Computed values

r2SCAN meta-GGA gives a (001) film of SrGe (about 10 Å thick) an electron work function of 2.94 eV.